Simulation summary

gas-phase dissociation InH2Me → InHMe + H by ωB97M-V//ωB97X-D3(BJ) (remark: not checked against measurements) -> bond dissociation energy (BDE) at 0 K 3.06 eV
amorphous In-Ga-Zn oxide (In:Ga:Zn = 1:2:1), O atom (bonded to 1 Ga and 2 Zn; 2.93 Å from the defect) at interstitial H (charge -1; as H on metal; nearest metals Zn at 1.7 Å, Ga at 1.9 Å, Ga at 2.5 Å, Ga at 2.8 Å and Zn at 3.1 Å) by HSE06 on r2SCAN geometries (remark: such values missed their lab check; a learned potential made the glass; usually not the lowest form at this charge; includes a lasting rearrangement of the glass) -> ¹⁷O quadrupolar coupling constant C_Q 5.22 MHz
bare tetragonal W2N(001), of the β-Mo2N type, reaction SiMe3(NMe2) → SiMe3* + NMe2* (SiMe3(NMe2) = (dimethylamino)trimethylsilane), 1.46 nm² cell by r2SCAN+rVV10 (remark: a structure isn't fully relaxed; the slab has a lower form) -> Si–N separation at the saddle point for the bond that breaks 1.96 angstrom, TS imaginary frequency (lower bound) 114 cm-1
RuAl [Pm-3m, No. 221], freestanding 0.63-nm-thick (110)-oriented thin film, 3 atomic layers, 300 K, current along [1-10] by DFT-r2SCAN (remark: not checked against measurements) -> conductance per unit width in the ballistic limit 7.01 G₀/nm, conductance per unit cross-section in the ballistic limit 0.858 ×10¹⁵ S/m², conductance per unit cross section relative to bulk in the ballistic limit 0.631, relative conductivity σ/σ_bulk (constant-τ approximation, same τ for both) 0.514
Si(100)-(2×1), with one Cl on each dimer atom, surface Si atom (bonded to 3 Si, and to F of the adsorbate; 2.0 Å below the adsorbate-free surface's top heavy atom) beside reacted HfF4 (turned into ClF4Hf (with Cl from the slab, on Si)), coverage 0.85 per nm² by r2SCAN on r2SCAN+rVV10 geometries (remark: other products may be lower) -> ground-state QTAIM charge of Si 0.68 e, Bader charge of Si with the core hole (hole charge included) -0.33 e
gas-phase reaction SiH3I → SiH3 + I by ωB97M(2)//PBE0-D3(BJ) -> bond-breaking enthalpy at 298 K 308.7 kJ mol⁻¹
amorphous 2:2:1 indium-gallium-zinc oxide, O atom (bonded to 2 Ga and 1 Zn; 3.13 Å from the defect) at interstitial H (charge +1; as a hydroxyl; nearest metals Ga at 2.4 Å, In at 2.5 Å, Zn at 2.8 Å, Ga at 2.9 Å and In at 3.4 Å) by HSE06 on r2SCAN geometries (remark: such values missed their lab check; a learned potential made the glass) -> ¹⁷O quadrupolar coupling constant C_Q 5.62 MHz
ligand-transfer intermediate in the gas-phase reaction Ga(CH₃)₃ + AlCl₃ → Ga(CH₃)₂Cl + Al(CH₃)Cl₂, singlet, with both the old and the new bonds by PW6B95-D3(BJ)//ωB97X-D3(BJ) (remark: not checked against measurements) -> relative enthalpy at 298 K (vs. separated reactants) -101.6 kJ mol⁻¹
amorphous 2:1:3 indium-gallium-zinc oxide, 36 Zn atoms, defect-free, quenched sample 2 by r2SCAN with semicore states (remark: such values missed their lab check; a learned potential made the glass) -> mean absolute ⁶⁷Zn NQCC (C_Q) over all Zn nuclei 20.2 MHz, mean absolute ⁶⁷Zn quadrupolar coupling constant C_Q over the 26 sites coordinated by 4 O atoms 20.3 MHz, mean absolute ⁶⁷Zn quadrupolar coupling constant C_Q over the 9 sites coordinated by 5 O atoms 19.9 MHz
monoclinic ZrO₂(-111), hydroxylated (4.5 bridging OH per nm²), reaction [C4H11O3P]* + Ru(tmm)(CO)3 → [C4H11O3P]Ru(tmm)(CO)2* + CO (Ru(tmm)(CO)3 = tricarbonyl(trimethylenemethane)ruthenium) at a full inhibitor layer of butylphosphonic acid (bound by BuPO3H2 + OH* → PC4H10O3* + H2O; 4.5 per nm²), 1.33 nm² cell by HSE06-D3(BJ)//r2SCAN+rVV10 (remark: not checked against measurements; an unconfirmed saddle; the reference layer relaxed to a lower form) -> apparent activation energy relative to the separated reactants 1.56 eV, activation barrier relative to the adsorbed state 2.15 eV
the reaction Al(N(CH3)2)(CH3)2* → Al(N(CH3)2)(CH3)* + CH3* on Al-terminated Al3Ta(110) by RPBE//rev-vdW-DF2 (remark: an earlier saddle may be higher; no saddle was found on the path; the top lies below the separated reactants or products) -> proposed-path barrier height above the adsorbed initial state -0.10 eV, peak energy of the proposed reaction pathway with respect to the gaseous reactant -0.79 eV
activated complex through which MoCl₄ and SiH₂Cl₂ exchange ligands in the gas phase to form MoHCl₃ and SiHCl₃, triplet path by ωB97X-V -> imaginary frequency magnitude 132 cm-1, Mo···Cl separation in the additional bonding contact between the reactants 2.75 angstrom, Mo-Cl MBO (additional reactant–reactant bond) 0.31, Mo···Si separation in the additional bonding contact between the reactants 2.82 angstrom, Mo-Si MBO (additional reactant–reactant bond) 0.27, Hirshfeld partial charge summed over the first reactant's atoms -0.09 e